First-principles data

At the PBEsol ΔSCF on r²SCAN+rVV10 geometries level, a surface Ti atom (bonded to 5 O, and to F of the adsorbate; 0.8 Å below the adsorbate-free surface's top heavy atom) beside intact adsorbed CHF3 on bare anatase-phase TiO2 (101) substrate (areal coverage of 0.86 per square nanometer) (remark: its lab check passed, but had no case like this; less sure for a transition metal in a compound) shows a Ti 2p3/2 core-level shift with respect to the substrate line of -0.02 eV.

At the RPBE ΔSCF on r²SCAN+rVV10 geometries level, a surface Ti atom (bonded to 5 N, and to B of the adsorbate; 0.1 Å below the adsorbate-free surface's top heavy atom) beside the adsorbed product of the step BCl3 → BCl2* + Cl* on clean TiN(100) surface (areal coverage of 0.86 per square nanometer) (remark: its lab check passed, but had no case like this; the product may have lower forms) shows a Ti 2p3/2 core-level shift with respect to the substrate line of -0.09 eV.

At the PBEsol ΔSCF on r²SCAN+rVV10 geometries level, a surface Ti atom (bonded to 8 Si, and to 5 C of the adsorbate; 0.4 Å above the adsorbate-free surface's top heavy atom) beside intact adsorbed HfCp(NMe2)3 on bare TiSi2 (001) substrate (C54 phase) (areal coverage of 0.64 per square nanometer) (remark: its lab check passed, but had no case like this; the thin slab distorts; the surface is metastable, as it has a lower form; partly dissociated, with a bond stretched by over 18%; at best metastable, as a reacted form is lower) shows a Ti 2p3/2 core-level shift with respect to the substrate line of 0.87 eV.